reaction Ni(acac)2* → Ni(acac)* + acac* on Ni/Si-terminated NiSi(111) precovered with 2.6 N(CH3)2 per nm², 1.54 nm² cell, acac: acetylacetonate | harmonic transition-state theory on rev-vdW-DF2 (remark: this method missed its lab check on clean surfaces' barriers; the layer rearranges into a higher form than its reference, and a lower one may exist; an adsorbed state may be short-lived; a lower path may have been missed; may be too fast, as any rise to the separated fragments isn't counted; DFT didn't follow the whole path) | log10(k1/s⁻¹), forward step, T = 200 °C 13.0 | log10(k1/s⁻¹), forward step, T = 300 °C 13.1 | log10(k1/s⁻¹), forward step, T = 400 °C 13.1
amorphous InGaZnO4 with no surface termination, recoil ejection of Zn from the surface, kick along the outward normal to the Zn atom, which has 3 Zn-O bonds to the surface and lies 1.55 Å below the highest atom, 1.16 nm² cell at 0 K, one trajectory after a recoil of 11.84 eV | r²SCAN molecular dynamics (remark: a learned potential made the glass) | instantaneous restoring force experienced by Zn at time 8.98 fs 2.27 eV/Å | instantaneous restoring force experienced by Zn at time 18.62 fs 3.34 eV/Å | instantaneous restoring force experienced by Zn at time 27.28 fs 3.96 eV/Å | instantaneous restoring force experienced by Zn at time 38.97 fs 3.67 eV/Å | instantaneous restoring force experienced by Zn at time 52.67 fs 2.66 eV/Å | instantaneous restoring force experienced by Zn at time 68.83 fs 2.21 eV/Å
hydroxylated Al2O3(0001) (α phase) with 5.1 terminal OH and 5.1 bridging OH per square nanometre, reaction O-H* + ZrCp(NMe2)3 → O-Zr(C5H5)(NMe2)2* + HNMe2 (first ligand exchange), 1.37 nm² cell | r²SCAN+rVV10 (remark: other bonds change too) | ZPE(separated products) − ZPE(separated reactants) 0.03 eV
titanium dioxide (TiO2) (I4_1/amd), anatase structure, in tension along [110], other stresses relaxed | r2SCAN meta-GGA (remark: past the first instability in r2SCAN) | stored elastic energy at 7.5% elongation 35.6 meV per atom | stored elastic energy at 10% elongation 62.4 meV per atom | stored elastic energy at 12.5% elongation 96.0 meV per atom | stored elastic energy at 15% elongation 136.0 meV per atom | stored elastic energy at 17.5% elongation 181.7 meV per atom | stored elastic energy at 20% elongation 232.4 meV per atom
six-coordinate site of α-AlF3(01-12), reaction Al(NH2)* + F* + NH3(g) → Al(NH2)2* + HF(g) at a top Al atom (originally bonded to 6 F), 1.92 nm² cell | RPBE//r²SCAN+rVV10 (remark: not checked against measurements) | reaction energy of ligand uptake 0.68 eV
N_O near the a-Al2O3/a-InGaZnO4 interface, 6.5 Å into the amorphous InGaZnO4 from interface 1 | TASK (remark: one site in one model; one charge is only metastable; the glass itself may hold the carrier; includes a wider rearrangement of the stack; a lower state of another sort isn't counted; an unsure charge correction; its depth differs with its charge; the same calculation in HSE06 missed its lab check) | defect level (+6/+5) above EV of a-InGaZnO4 -0.72 eV
the reaction NH3* + F* → NH2* + HF* on Si/Ti-terminated C54-TiSi2(131) (axes a < b < c) | harmonic transition-state theory on r²SCAN+rVV10//rev-vdW-DF2 (remark: the same calculation in rev-vdW-DF2 missed its lab check on barriers) | 200 °C forward rate constant per site at unit coverages, log10(k/s⁻¹) -6.4 | 300 °C forward rate constant per site at unit coverages, log10(k/s⁻¹) -3.0 | 400 °C forward rate constant per site at unit coverages, log10(k/s⁻¹) -0.6 | log₁₀(k_−1/s⁻¹), reverse step, per site with θ = 1 for each reacting adsorbate, T = 300 °C 11.3
a single V adatom on W(100) | transition-state theory on r²SCAN+rVV10 (remark: this method missed its lab check on barriers; the program warned about an electronic state; the slab's magnetism may be an artefact; the prefactor is assumed, and may be tenfold off) | kex per path, adatom ↔ surface atom (T = 25 °C) 2.9e-24 s⁻¹ | kex per path, adatom ↔ surface atom (T = 100 °C) 6e-17 s⁻¹ | kex per path, adatom ↔ surface atom (T = 250 °C) 1.4e-08 s⁻¹ | kex per path, adatom ↔ surface atom (T = 400 °C) 0.00058 s⁻¹
amorphous In-Zn oxide (In:Zn = 1:1), O atom (bonded to 1 In and 3 Zn at 1.92 to 2.27 Å), defect-free, quenched sample 6 | r²SCAN with semicore states (remark: such values missed their lab check; a learned potential made the glass) | electric quadrupole coupling constant C_Q of the O-17 nucleus -3.01 MHz
O-site Cl dopant in amorphous InGaZnO (In/Ga/Zn = 1/3/6), at an O site originally bonded to Zn at 1.93 Å, Zn at 1.98 Å, Zn at 2.00 Å, Zn at 2.11 Å | DD-PBE0 (remark: a learned potential made the glass; not checked against measurements; one site in one model) | Fermi level, counted upwards from the conduction band minimum, at which the ion takes two electrons and parts into a neutral O vacancy and a distant ion (charge +1) 0.09 eV
clean β-Si3N4(0001) surface, C atom (bonded to H and 3 F) of intact adsorbed CHF3, coverage 0.67 per nm² | r²SCAN+rVV10 (remark: the surface is metastable, as it has a lower form; at best metastable, as a reacted form is lower) | d_C-H 1.09 Å | C-F bond length (min) 1.29 Å | d_max(C–F) 1.57 Å | vertical position with respect to the top non-H surface atom prior to adsorption 1.8 Å
amorphous ternary oxide containing indium and zinc in a mole ratio of 5 to 1, O atom (bonded to 3 In; 2.69 Å from the defect) at interstitial H (charge -1; as H on metal; nearest metals Zn at 1.7 Å, In at 2.2 Å, In at 2.4 Å, Zn at 3.1 Å and In at 3.1 Å) | HSE06 on r²SCAN geometries (remark: such values missed their lab check; a learned potential made the glass; usually not the lowest form at this charge; includes a lasting rearrangement of the glass) | electric quadrupole coupling constant C_Q of the O-17 nucleus 5.76 MHz
reactant complex of the gas-phase oxidative addition Rh(EtCp)(CO) + H2S → RhH(EtCp)(SH)(CO), singlet | r²SCAN-D4//ωB97X-D3(BJ) (remark: not checked against measurements) | enthalpy change from the free reactants at 298 K -139.4 kJ/mol
hexagonal lanthanum oxide, lanthanum-site chromium, net spin 1 μB at charge +2 and 2 μB at charge +1 | DD-r²SCAN | ΔQ (+2/+1) 2.71 amu^½ Å | largest atomic displacement between the +2 and +1 charge states 0.17 Å
adlayer of iPr-amd on Al/Cu-terminated θ-CuAl2(101), 1.88 nm² cell, iPr-amd: N,N'-diisopropylacetamidinate | rev-vdW-DF2 (remark: the surface itself rearranges) | work function at a coverage of 2.1 per nm² 2.71 eV | mean atoms-in-molecules (Bader) net charge per adsorbate at 2.1 per square nanometre -1.00 e
the reaction Si3H8* + Br* → SiH3SiH2SiH2* + HBr* on Si-terminated HfSi(210) (axes b < c < a) | RPBE//rev-vdW-DF2 (remark: an adsorbate has partly split; close to its periodic image, so may depend on the cell's size; a much lower path may exist; the path's real top is probably higher; only an estimate, as no saddle converged) | activation energy relative to the separately adsorbed reactants 2.71 eV
amorphous ternary oxide containing indium and zinc in a mole ratio of 1 to 2, Zn atom (neighbours O at 1.95, 1.97, 2.01 and 2.03 Å; nearest metal Zn at 3.06 Å), defect-free, quenched sample 6 | r2SCAN meta-GGA (remark: not checked against measurements; a learned potential made the glass) | Zn 1s binding energy shift without final-state effects, relative to the Zn average in the defect-free film 0.03 eV
aqueous oxidation of the Si-H bond of Si-H at a corner of a ten-atom cage cut from silicon and capped with H, as on a (111) face (a cluster model of silicon) by H2O2 with F⁻, 3 further explicit waters, etchant at 1 mol/L, its parts already together, multistep oxidation | ωB97M-V/SMD//B3LYP-D4 (remark: this method missed its lab check) | G(reactant complex) − G(separated reactants) at 25 °C 23.1 kJ/mol | Gibbs free energy of the first transition state (Si-O bond formation and 2 H transfers) relative to the separated reactants at 25 °C 84.6 kJ/mol | ΔGIM relative to the sum of the isolated reactants (adduct intermediate, T = 25 °C) 71.0 kJ/mol | Gibbs free energy of TS2 (H–O formation, Si–H and O–O cleavage, H transfer) relative to the separated reactants at 25 °C 132.1 kJ/mol | Gibbs free energy of the product complex relative to the separated reactants at 25 °C -386.1 kJ/mol
titanium monosilicide (TiSi) (Pnma), S_i migration, in the fastest direction, along [010], under 1 bar each of H2S and H2, as if the solution stayed dilute and no compound formed | r²SCAN+rVV10 + harmonic transition-state theory on rescaled r²SCAN geometries and vibrations (remark: not checked against measurements) | log10 permeability in atoms/(m·s) at 100 °C -41.9 | log10 permeability in atoms/(m·s) at 400 °C -14.6 | log10 permeability in atoms/(m·s) at 800 °C -1.8
amorphous ternary oxide containing gallium and zinc in a mole ratio of 5 to 1, Ga atom (bonded to 4 O; 3.11 Å from the defect) at interstitial H (charge -1; as H on metal; nearest metals Ga at 1.6 Å, Ga at 1.7 Å, Ga at 2.8 Å, Ga at 3.0 Å and Ga at 3.1 Å) | HSE06 on r²SCAN geometries (remark: such values missed their lab check; a learned potential made the glass; usually not the lowest form at this charge) | ⁷¹Ga C_Q 23.1 MHz
single In adatom on α-cristobalite SiO2(101) with 2.4 OSiMe3 and 2.4 OH per nm², unreacted with the surface | HSE06+D3(BJ)//r²SCAN+rVV10 (remark: the same calculation in r2SCAN+rVV10 missed its lab check; an atom lies within the surface) | adatom binding energy Eb, free-atom reference (positive = bound) 0.83 eV
breaking of the Ge-O bond in a cluster model of GeO, Ge(OH)-OGeOH, on reaction with OH⁻ in the aqueous phase, 3 further explicit waters, etchant at 1 mol/L, associative path | B3LYP-D4/C-PCM (remark: this method missed its lab check) | ΔG(lower → upper point) at T = 25 °C using the barrier-determining pair from ωB97M-V 70.7 kJ/mol
gas-phase dissociation ScCl3(NMe3) → ScCl2(NMe3) + Cl | ωB97M-V//ωB97X-D3(BJ) (remark: not checked against measurements) | bond dissociation energy D_0 5.36 eV
near-interface Ge dangling bond backed by three Ge, GeO2 on Ge(001), 1.5 Å into the Ge from interface 2, total charge -1, reaction: Ge-H → bare Ge + H in a nearby bond | r²SCAN + harmonic transition-state theory (remark: one path at one site in one model; the bonds that change differ from those named; the products have a lower arrangement; only H's modes are counted; no tunnelling; not checked against measurements) | ratio of reverse rate constants for H and D, kr(H)/kr(D), at 125 °C 2.5 | ratio of reverse rate constants for H and D, kr(H)/kr(D), at 400 °C 1.8
wurtzite AlN (P63mc), B on Al's site next to Zr on Al's site, charge 0, spin 1/2, about C1 symmetry, nucleus: Al with 4 N at 1.85 to 1.90 Å, 3.25 Å from the atom with the most spin | PBEsol on HSE06 geometries (remark: the isotropic part lacks core polarization) | isotropic component of the aluminum-27 hyperfine interaction 37.9 MHz | axial part b of the aluminum-27 hyperfine interaction (A∥ = A_iso + 2b) 1.78 MHz
amorphous ternary oxide containing indium and gallium in a mole ratio of 1 to 1, O atom (bonded to 3 In and 1 Ga; 3.79 Å from the defect) at interstitial H (charge +1; as a hydroxyl; nearest metals In at 2.5 Å, In at 2.6 Å, In at 2.7 Å, Ga at 2.8 Å and Ga at 2.8 Å) | LAK on r²SCAN geometries (remark: such values missed their lab check; a learned potential made the glass; includes a lasting rearrangement of the glass; the sign means little, as η is near 1) | electric quadrupole coupling constant C_Q of the O-17 nucleus -2.01 MHz
elementary step SiH3CH3* ⟶ CH3* + SiH3* on NbSi2(10-12) (Si termination) precovered with 3.9 N(CH3)2/nm², 1.53 nm² cell | RPBE//rev-vdW-DF2 (remark: the surface itself rearranges; the layer rearranges into a higher form than its reference, and a lower one may exist) | activation barrier for the back reaction starting from separately adsorbed products 2.04 eV | energy of the activated complex relative to the reactant in the gas phase 3.16 eV
bare Ir(111) substrate, ordered monolayer of the sulfonic acid C8H18O3S (R-SO3H → RSO3* + ½ H2, R = octyl), 3.93 molecules per nm², 1 per cell | optB88-vdW on rev-vdW-DF2 geometries (remark: this kind of calculation missed its lab check; such changes were mostly too negative; noisy by about 0.05 eV) | work function change upon coating -0.33 eV
zinc blende boron nitride, nitrogen-site carbon neighboring boron-site magnesium, charge +1, spin 1/2, about C1 symmetry, nucleus: N with 3 B at 1.50 to 1.52 Å and 1 Mg at 1.86 Å, 2.91 Å from the atom with the most spin | DD-PBE0 on HSE06 geometries (remark: probably depends on the cell's size) | ¹⁴N Fermi contact hyperfine constant 2.32 MHz | nitrogen-14 anisotropic hyperfine parameter (A∥ − a)/2 3.83 MHz | CQ(¹⁴N) -2.53 MHz | N↑ − N↓ in the atom's Voronoi cell 0.063 electrons
nitrogen vacancy near the SiO2/GaN(1-100) interface, 1.8 Å into the GaN from interface 2, at a site bonded to 4 Ga, Fermi level at the VBM of GaN, against N2 molecules | HSE06 hybrid DFT (remark: one site in one model; the defect moves or rebonds away from this site; a charge may be bound only by the small cell; not checked against measurements) | formation energy for a defect charge of +3 -2.93 eV
CH2CNH adsorbed on Co/Si-terminated CoSi2(110) | detailed balance with unit sticking on RPBE//rev-vdW-DF2 (remark: the same calculation in rev-vdW-DF2 missed its lab check on binding energies) | log10(kd/s⁻¹) for desorption at 200 °C 3.3 | log10(kd/s⁻¹) for desorption at 300 °C 5.9 | log10(kd/s⁻¹) for desorption at 400 °C 7.7
GaN(10-10), with one OH on each top Ga and one H on each top N, after replacing 2.0 OH per nm² by Br, 0.99 nm² cell | RPBE//r²SCAN+rVV10 | vacuum-level shift ΔE_vac from the unmodified surface, with the slab-interior potential as reference 0.47 eV